DFT results

Within r²SCAN on HSE06 geometries, a chromium-for-gallium substitution in hexagonal GaN (charge 0, spin 3/2, about C1 symmetry, nucleus: Ga with 4 N at 1.92 to 1.95 Å, 3.23 Å from the atom with the most spin) (remark: the isotropic part lacks core polarization; in a test radical the isotropic part was over 25% off the all-electron value) is found to have an isotropic ⁶⁹Ga hyperfine coupling a of 32.2 MHz and an axial ⁶⁹Ga hyperfine coupling b (A∥ = a + 2b) of 1.35 MHz.